Calculated properties

| compound | symmetry | case | functional | remark | result |
|---|---|---|---|---|---|
| Cu₂HfSc | P4/mmm | uniaxial strain ∥ [100]: +1% | DFT-LDA | without LO-TO splitting | highest phonon wavenumber at q = 0 (without LO–TO splitting) 235 cm^-1 |
| ordered Ge₀.₈₇₅Si₀.₁₂₅ | P3m1 | uniaxial strain ∥ [112̄0]: -2.25% | DFT (PBEsol) | without LO-TO splitting | highest phonon wavenumber at q = 0 (without LO–TO splitting) 393 cm^-1 |
| Al3PAs2 | P3m1 | - | DFT (PBEsol) | - | bulk modulus 77 GPa |
| Cd₂AsCl | P3m1 | - | PET-OMat-S (machine-learned potential) | - | lowest Γ-point phonon frequency excluding acoustic modes (imaginary reported as negative) 28.69 cm^-1 |
| TiCsBr₃ | P6₃/mmc | ε_biax = +2% in the (0001) plane | DFT (PBEsol) | - | density of states within about 0.2 eV of the Fermi energy 0.515 states/eV per atom; degree of spin polarisation around E_F 76.70 %; ΔE vs. the undeformed cell 1.791 meV atom⁻¹; mean biaxial stress (tension positive) 0.553 GPa |
| BiSbSTe₂ | R3m | - | SevenNet-0+D3(BJ) (machine-learned potential) | - | atomic volume 29.7 Å3/atom |
| Sc5FeSb3 | P63/mcm | - | DFT (PBE) | doubtful | magnetic moment per atom 0.13 Bohr magnetons per atom |
| SnHg₂S₃ | P3̄m1 | - | DFT (PBEsol) | - | lowest Γ-point phonon frequency excluding acoustic modes (imaginary reported as negative) 36.45 cm^-1 |
| CuPbTe₂ | P4/mmm | - | MACE-MPA-0 (machine-learned potential) | - | modulus of rigidity (Hill average) 15.80 GPa; modulus of elasticity (Hill average) 42.29 GPa; elastic modulus C11 65.54 GPa; elastic modulus C12 45.09 GPa; elastic modulus C13 24.92 GPa; elastic modulus C33 71.91 GPa |
| BiTi₃ | P6₃/mmc | - | DFT (r2SCAN) | doubtful: differences from other cells or methods may come from unequal k-meshes, smearings or other settings | lowest Γ-point phonon frequency excluding acoustic modes (imaginary reported as negative) 17.59 cm^-1 |
| ZrAg₂BaTe₄ | Cmm2 | uniaxial strain ∥ [100]: +3% | DFT (PBEsol) | - | atomic volume 32.7 Å3/atom |
| bromellite (BeO) | - | - | Tersoff (force field) | - | lowest Γ-point phonon frequency excluding acoustic modes (imaginary reported as negative) 396.2 cm^-1 |